## Y3ScAg2 (P4/mmm), (110) surface, 5.0 Å film
r2SCAN results
D(E) averaged from about 0.2 eV below to about 0.2 eV above EF: 1.166 states/eV per atom

## MgLa2Y (C2/m), neutral antisite Mg on the Y sublattice (Mg_Y), 32 atoms per supercell, pure elements as reference
LDA results
remark: doubtful: it includes the strain energy of another functional's geometry
defect formation enthalpy ΔHf: 0.15 eV

## scandium niobate (ScNbO4) (C2/m), (110) slab, film 7.4 angstroms in thickness
HISS+SOC results
remark: doubtful: it includes the strain energy of another functional's geometry
specific surface energy: 0.77 J m-2

## La3Cu (Imm2)
r2SCAN results
lattice parameter a: 3.684 Å
b: 11.36 Å
c-axis length: 5.781 Å
ρ_calc: 6.593 g/cm³
nearest-neighbor distance averaged over all atoms: 3.051 Å
minimum atomic pair distance r_min: 3.044 Å